1. LuCl3 [P63/m]: r2SCAN+rVV10 theoretical energy band gap 4.34 eV